DFT results

| Crystal | Space group | System | Method | Remark | Result | expt. |
|---|---|---|---|---|---|---|
| Ti₂TaMoNb₂C₆ | C2 | - | PBEsol | doubtful: it relaxed to a cell whose proportions differ from the given one's by over 8% | cell volume per atom 10.5 Å³/atom | - |
| strontium copper germanide (SrCuGe) | P6₃/mmc | under biaxial strain of +1.6% in the (112̄0) plane | LDA | - | cell volume per atom 22.5 Å³/atom | - |
| CaZn2GaSi | I4mm | - | PBEsol | - | electronic DOS in a window of about ±0.2 eV centered on the Fermi energy 0.205 states/eV per atom; isotropic shear modulus μ (Hill approximation) 50.76 GPa; E_VRH 123.6 GPa; stiffness matrix element C11 133.3 GPa; stiffness matrix element C12 35.11 GPa; stiffness matrix element C13 40.94 GPa | - |
| intermetallic ScPd₄CuGa₂ | P4/mmm | - | PBEsol | - | electronic DOS in a window of about ±0.2 eV centered on the Fermi energy 0.485 states/eV per atom | - |
| yttrium nickel platinum carbide (Y₂NiPtC) | P4/mmm | - | r2SCAN+rVV10 | - | formation energy -0.77 eV/atom | - |
| YSi₂ (yttrium disilicide) | P6/mmm | uniaxial [11̄00] strain of +2.4% | HISS | - | electronic DOS in a window of about ±0.2 eV centered on the Fermi energy 0.484 states/eV per atom; Fermi-surface average of vF 7.595 10⁵ m/s; uniaxial normal stress (compression negative) -3.774 GPa | - |
| scandium niobium boride (ScNbB₂) | Amm2 | - | SevenNet-l3i5 (machine-learned potential) | - | lowest ω_opt(Γ) (< 0 if imaginary) 213.7 cm^-1 | - |
| lanthanum titanium aluminum carbide (La₃Ti₃Al₂C₂) | Fmmm | - | r2SCAN | - | electronic DOS in a window of about ±0.4 eV centered on the Fermi energy 0.839 states/eV per atom; highest Γ-point phonon frequency of the simulation cell 506.4 cm^-1 | - |
| potassium lead sulfide (K₂Pb₂S₃) | C2/m | - | r2SCAN | - | unit-cell parameter a 14.21 Å; b-axis lattice constant 4.375 Å; lattice parameter c 7.607 Å; D_calc 4.245 g/cc; avg. NN distance rNN 2.809 Å; lattice angle β of the conventional cell 103.0 ° | - |
| Ba₃GeO₅ | P4̄3m | - | r2SCAN+D3(BJ)-ATM | - | lowest ω_opt(Γ) (< 0 if imaginary) 42.40 cm^-1; direction-averaged optical dielectric constant 3.436; isotropically averaged refractive index n(λ → ∞) 1.854; Δn (ne − no) 0.000 | Ba3GeO5 (tetragonal): refractive index 1.91 (at 589 nm, greatest principal value) |
| TlAlPAs | R3m | - | HSE06 | - | computed Eg (direct) 0.748 eV | - |
| scandium hafnium nitride (ScHfN₂) | R3̄m | - | vdW-DF-cx | - | computed bandgap energy 0.00 eV | - |
| BaCuIn3 | Pm-3m | - | HSE06 | - | cell volume per atom 28.4 Å³/atom | - |
| Pt2S3Te | P3m1 | +3% biaxial strain in the (0001) plane, other dimensions held | HSE06+D3(BJ) | doubtful: it relaxed to a cell whose proportions differ from the given one's by over 8%; without LO-TO splitting | highest phonon wavenumber at q = 0 (without LO–TO splitting) 330 cm^-1 | - |
| Rb₄SSe | P4/mmm | - | PBEsol | - | bulk modulus K 17 GPa | - |
| yttrium cobalt germanide (YCo₂Ge₂) | I4/mmm | under biaxial strain of +3% in the (001) plane | r2SCAN | without LO-TO splitting | highest phonon wavenumber at q = 0 (without LO–TO splitting) 280 cm^-1 | - |